Calculations on TiSnNbS6 (Cm) with rev-vdW-DF2 (remark: doubtful: it includes the strain energy of another functional's geometry) yield an E_form of -0.97 eV per atom.
With PBE+D3(BJ), we obtain for B4NPAs2 (Pmm2) an E_form of 0.31 eV per atom.
With DFT-PBEsol, we obtain for a 2D form of molybdenum ditelluride an E_form of -0.26 eV per atom.
With DFT-PBE, we obtain for BaCaZr2O6 (Cmmm) an E_form of -3.22 eV per atom.
With PBE+U, we obtain for Mg2FeNi3O8 (R-3m) an E_form of -1.71 eV per atom.
Calculations on Y6WO12 (R-3) with DFT-PBEsol (remark: doubtful: it includes the strain energy of another functional's geometry) yield an E_form of -3.46 eV per atom. Measurements on Y6WO12 (R-3) find a formation enthalpy of -6694 kJ/mol.
Calculations on aluminum tantalate (P-4m2) with WC (remark: doubtful: it includes the strain energy of another functional's geometry) yield an E_form of -2.90 eV per atom.
Calculations on Sn2Ge3Se5 (C2/m) with MACE-MPA-0 (machine-learned potential) yield an E_form of -0.30 eV per atom.
With revPBE, we obtain for Co3NiGeSi3 (Pm) an E_form of -0.37 eV per atom.
With optB88-vdW, we obtain for PtIrSi (F-43m) (remark: doubtful: it includes the strain energy of another functional's geometry) an E_form of -0.57 eV per atom.
Calculations on AgSbPCl (Amm2) with PBE+D3(BJ) yield an E_form of -0.17 eV per atom.
With DFT-PBEsol, we obtain for Sr2PtO2S2 (I4/mmm) an E_form of -1.56 eV per atom.
Calculations on LiAlPBr (R3m) with PET-OMAD-S (machine-learned potential) yield an E_form of -0.23 eV per atom.
With DFT-PBE, we obtain for LaYAl2O6 (I-42m) (remark: doubtful: it includes the strain energy of another functional's geometry) an E_form of -3.25 eV per atom.
With rev-vdW-DF2, we obtain for Sn3GeO4 (Cm) an E_form of -1.29 eV per atom.
With DFT-PBE, we obtain for Ta2InC (P6_3/mmc) an E_form of -0.41 eV per atom.